Calculated properties

At the r2SCAN+rVV10 level, the (110) surface of CuAsTe [C2/c] shows a valence band maximum below the vacuum level of 5.13 eV. According to r²SCAN, the (0001) face of Y3C2Cl [P-3m1, trigonal] has a valence band maximum below the vacuum level of 4.02 eV. According to r²SCAN, the (100) face of Sn23O44 [P2/m, monoclinic] has a valence band maximum below the vacuum level of 5.50 eV. At the r²SCAN level, the (001) face of PbFCl-type neodymium oxychloride (remark: 4f levels left out) shows a valence band maximum below the vacuum level of 7.54 eV. According to r2SCAN+rVV10, the (101) face of BiOF2 [P-1, triclinic] has a valence band maximum below the vacuum level of 7.78 eV. According to r2SCAN+rVV10, the (11-20) face of ScRhO3 [R3c, rhombohedral] has a valence band maximum below the vacuum level of 5.29 eV. At the r2SCAN+U level, the (001) face of Cd2NiO4 [P4_122, tetragonal] (without spin polarization) shows a valence band maximum below the vacuum level of 5.44 eV. At the r2SCAN+rVV10 level, the (10-10) face of Tl2W3Te7I6 [P31m, trigonal] shows a valence band maximum below the vacuum level of 5.25 eV.